Calculations on the reaction GeH3CH3(g) → GeH2CH3* + H* (dissociative adsorption) at the two atoms of one dimer (bare Ge and bare Ge) on otherwise H-covered Ge(001)-2×1 (2.56 nm² cell) with r2SCAN+rVV10 yield a d(Ge-Ge) of the new bond, product of 2.42 Å and a H-Ge bond length of the newly formed bond in the product of 1.54 Å.